Simulation summary

Crystal; Space group; System; Theory; Result; lab value
Sr2TiSnO6; P4/mcc, #124; -; MACE-MPA-0 (machine-learned potential); volume per atom 12.9 Å3/atom; -
S3Cl2; P21/c, #14; -; SevenNet-l3i5+D3(BJ) (machine-learned potential); ΔHf -0.21 eV per atom; -
KBiCrO3; Imm2, #44; -; DFT-PBEsol; volume per atom 14.7 Å3/atom; -
Au2Ag; P63/mmc, #194; -; DFT-PBEsol; "crystallographic density Dx 16.21 g/cm³; mean distance to the closest neighbouring atom 2.705 Å; a-axis length 4.641 Å; unit-cell parameter c 5.510 Å; average nearest-neighbor distance at the 11-coordinate Ag site 2.875 Å"; -
Ti6AlSiC4; P-6m2, #187; [1-100] axis strained by +2%, remaining dimensions unchanged; DFT-PBE; computed VBM–CBM gap 0.00 eV; -
Ba2TiZrO6; P4mm; -; DFT-PBEsol; low-frequency dielectric constant 53.8; -
MnCoNi6; P4/mmm; +3% biaxial strain in the (001) plane; DFT-PBE; strain perpendicular to the (001) plane -3.367 %; -
InP; R-3m, #166; -; DFT-PBEsol; θD^el 290.4 K; InP (F-43m): Debye temperature = 425 K (quoted as acoustic-phonon Debye temperature, approximate)
Zn2SnGeO6; R3, #146; +1.5% equibiaxial strain in (10-10); rigid-ion Morse (force field); volume per atom 10.4 Å3/atom; -
YGaP2; P3m1, #156; -; PBE0@PBE; computed VBM–CBM gap 2.12 eV; -
MoSe2; -; 2D form; RPBE; electron affinity 3.89 eV; -
InBN2; P3m1, #156; -; DFT-r2SCAN; volume per atom 10.6 Å3/atom; -